Formula & Symmetry & System & Method & Remark & Surface energy [J/m²] & experiment \\
\hline
GaAl$_2$N$_3$ & Cc & (0 1 0) facet, slab thickness = 9.4 Å & HSE06 & - & 2.21 & - \\
Zr$_5$Ni$_2$ & C2/c & (0 0 1) facet, slab thickness = 9.3 Å & r2SCAN+rVV10 & - & 1.95 & - \\
Y$_5$Te & P4/mmm & (1 1 0) facet, slab thickness = 8.0 Å & PBEsol & - & 0.93 & - \\
CoPt4Ni & P4/mmm & (101) surface, 10.5 Å film & HSE06 & doubtful: it includes the strain energy of another functional's geometry & 1.82 & - \\
LaPdZnGa$_2$ & I$\bar{4}$m2 & (1 0 0) facet, slab thickness = 4.3 Å & HSE06 & doubtful: it includes the strain energy of another functional's geometry & 1.18 & - \\
Fe$_6$Ga & R$\bar{3}$m & (0001) facet, slab thickness = 17.1 Å & PET-OMat-S (machine-learned potential) & - & 2.86 & - \\
Zr$_2$NbCN$_2$ & I4/mmm & (1 1 0) facet, slab thickness = 9.0 Å & TM & doubtful: it includes the strain energy of another functional's geometry & 1.81 & - \\
PdIn$_4$ & P4/nbm & (0 0 1) facet, slab thickness = 11.6 Å & PBEsol & - & 0.52 & - \\
Sn$_5$Se$_5$S & C2/m & (1 0 0) facet, slab thickness = 18.3 Å & PBEsol & - & 0.56 & - \\
Sc$_6$Rh$_5$Ge & Immm & (0 0 1) facet, slab thickness = 6.8 Å & PET-MAD-S 1.6 (machine-learned potential) & - & 1.82 & - \\
NaH & Fm-3m & (001) surface, 7.2 Å film & r2SCAN+D3(BJ) & doubtful: it includes the strain energy of another functional's geometry & 0.36 & - \\
2H-gallium monophosphide & - & (11$\bar{2}$0) facet, slab thickness = 5.7 Å & LDA & doubtful: it includes the strain energy of another functional's geometry & 0.97 & GaP (zinc-blende, F-43m): surface energy = 1.9 J/m² ((110) face) \\
Nb$_4$W$_2$Mo$_3$ & P$\bar{3}$m1 & (11$\bar{2}$0) facet, slab thickness = 4.5 Å & PBEsol & - & 2.95 & - \\
ScRhAu$_2$ & I$\bar{4}$m2 & (1 0 0) facet, slab thickness = 6.1 Å & PET-OMat-S (machine-learned potential) & - & 1.46 & - \\
Ba$_2$Cu$_3$O$_5$ & Cmmm & (1 0 0) facet, slab thickness = 7.9 Å & PBEsol & - & 0.65 & - \\
Pt$_2$Ni$_2$Cu$_5$Al & C2 & (1 0 0) facet, slab thickness = 6.3 Å & HSE06 & doubtful: it includes the strain energy of another functional's geometry & 1.52 & - \\
La5CoAu2 & Pbam & (100) surface, 9.0 Å film & PBEsol & - & 0.74 & - \\
Ti$_2$Te$_3$ & C2/m & (1 0 0) facet, slab thickness = 6.0 Å & PBEsol & - & 0.22 & - \\
V$_5$CoPt$_4$ & P4/mmm & (1 1 0) facet, slab thickness = 7.5 Å & r2SCAN+rVV10 & - & 3.20 & - \\
TiCuSn$_4$ & P4/mcc & (1 0 1) facet, slab thickness = 4.2 Å & HSE06 & doubtful: it includes the strain energy of another functional's geometry & 0.60 & - \\
MgYbGa$_4$ & P$\bar{6}$m2 & (11$\bar{2}$0) facet, slab thickness = 8.7 Å & HSE06 & doubtful: it includes the strain energy of another functional's geometry & 0.97 & - \\
Mn4GaAl5 & C2/m & (100) surface, 17.7 Å film & r2SCAN & - & 1.70 & - \\
Ni$_4$Cu$_4$Zn & I4/mmm & (0 0 1) facet, slab thickness = 7.1 Å & HSE06 & doubtful: it includes the strain energy of another functional's geometry & 1.74 & - \\
Au$_3$Sn$_2$Ge$_2$ & C2/m & (1 1 0) facet, slab thickness = 11.3 Å & PBEsol & - & 0.56 & - \\